Computed values

compound	space group	system	method	result	lab value
ZnBi$_2$O$_6$ (zinc bismuth oxide)	Pmn2$_1$, #31	-	HSE03	calculated band gap E$_g$ 0.6 eV	ZnBi2O6 (trirutile, P42/mnm): band gap = 1.53 eV
MoRe$_3$S$_4$Te$_4$	R3m, #160	neutral S-on-Re antisite, 48-atom cell	DFT-r2SCAN	near-Fermi-level density of states (DOS, window half-width ≈ 0.4 eV) 0.289 states/eV per atom	-